Simulation summary

α-quartz silicon(IV) oxide, substitutional Al on the Si site (Al_Si), charge +1, spin 1, about C2 symmetry, nucleus: O with 1 Si at 1.60 Å and 1 Al at 1.67 Å, 2.79 Å from the atom with the most spin, mean of 2 alike by PBEsol on HSE06 geometries (remark: HSE06, which gave the structure, may spread the hole too far) => isotropic hyperfine interaction with the oxygen-17 nucleus -3.56 MHz, oxygen-17 anisotropic hyperfine constant b, defined by A∥ = a + 2b -6.43 MHz, nuclear quadrupole coupling constant of ¹⁷O -2.41 MHz, spin density integrated over the atom's Voronoi cell 0.164 electrons